SmCoSi [No. 129]
functional: DFT (r2SCAN)
largest spin moment within a sphere without 4f moments: 0.90 μB